Within RPBE, substitutional chlorine on the oxygen site (Cl$_\text{O}$) (site 2 of 2) in rhombohedral GaAlO$_3$ in R3 (substituted fraction x = 1/24) (remark: doubtful: it includes the strain energy of another functional's geometry) is found to have an energy of substitution of 5.1 eV. Substitutional selenium on the sulfur site (Se$_\text{S}$) in shandite-type Ni$_3$Sn$_2$S$_2$ (substituted fraction x = 1/8) was studied in GGA-PBEsol, where its energy of substitution equals 0.4 eV.